Calculated properties

1. GeS(100) covered by CoPt(101): r2SCAN+rVV10 (remark: this method failed a lab check: work of separation) work of interfacial separation 1.41 J/m²
2. IrSi(010) on a CaCd2P2(10-11) substrate: r2SCAN+rVV10 with HSE06 band edges (remark: this method failed a lab check: a barrier's change between two metals on one substrate) n-SBH 0.648 eV, p-SBH 0.970 eV
3. Ta3N5(110) covered by AlInN2(010) [wurtzite (10-10)]: r2SCAN+rVV10 work of interfacial separation 2.45 J/m², minimum atom–atom distance between film and substrate 2.10 angstrom, interface dipole -0.897 eV
4. Fm-3m Ag(111) on P63mc ZnS(0001)A [4H polytype]: r2SCAN+rVV10 with HSE06 band edges (remark: this method failed a lab check: a barrier's change between two metals on one substrate) n-SBH 1.54 eV, p-SBH 1.90 eV; vs experiment: Ag on ZnS: Schottky barrier for electrons = 1.65 eV (298 K, vacuum-cleaved surface, photoresponse)